* LaAgTe2 [#166]: DFT (PBEsol) relative permittivity ε_r (electronic contribution, averaged over directions) 12.26, directionally averaged long-wavelength refractive index 3.501
* germanium ditelluride (GeTe2) [#43]: DFT (r2SCAN) (remark: doubtful) relative permittivity ε_r (electronic contribution, averaged over directions) 8.669, directionally averaged long-wavelength refractive index 2.944
* CuCs4Br3 [#65]: DFT (PBEsol) relative permittivity ε_r (electronic contribution, averaged over directions) 3.069, directionally averaged long-wavelength refractive index 1.752
* plumbous chloride (PbCl2) [#11]: DFT (PBEsol) relative permittivity ε_r (electronic contribution, averaged over directions) 4.481, directionally averaged long-wavelength refractive index 2.117; vs measured: PbCl2 (Pnma): electronic permittivity 4.5 (square of refractive index); PbCl2 (cotunnite, Pnma): refractive index 2.2172 (at 589 nm, anisotropic crystal)
* lithium niobate-type zinc metagermanate: r2SCAN+D3(BJ)-ATM relative permittivity ε_r (electronic contribution, averaged over directions) 4.271, directionally averaged long-wavelength refractive index 2.067, double refraction (n_e − n_o) -0.026
* HgSb2Se2Cl2 [C2/m], +0.8% biaxial strain in the (001) plane: DFT (PBEsol) (remark: doubtful) relative permittivity ε_r (electronic contribution, averaged over directions) 11.31, directionally averaged long-wavelength refractive index 3.363
* Mg2Cd3SeS4 [Cm]: DFT (r2SCAN) relative permittivity ε_r (electronic contribution, averaged over directions) 4.813, directionally averaged long-wavelength refractive index 2.194
* cubic trihafnium tetranitride, under uniaxial strain of +3% in the [110] direction: DFT (PBEsol) (remark: doubtful) relative permittivity ε_r (electronic contribution, averaged over directions) 11.61, directionally averaged long-wavelength refractive index 3.408
* HfCd2O4 [#12]: EV93 relative permittivity ε_r (electronic contribution, averaged over directions) 4.465, directionally averaged long-wavelength refractive index 2.113
* Al2CuLiSeTe3 [#1]: DFT (PBEsol) relative permittivity ε_r (electronic contribution, averaged over directions) 7.879, directionally averaged long-wavelength refractive index 2.807
* As3PO4F4 [P1]: r2SCAN+D3(BJ) relative permittivity ε_r (electronic contribution, averaged over directions) 2.830, directionally averaged long-wavelength refractive index 1.682
* AlO [Imm2]: DFT (r2SCAN) relative permittivity ε_r (electronic contribution, averaged over directions) 4.038, directionally averaged long-wavelength refractive index 2.010